Within r²SCAN, BaGaB$_{4}$O$_{8}$(OH)·H$_{2}$O (P-1) is found to have an energy offset between the first and second valence bands of 0.01 eV.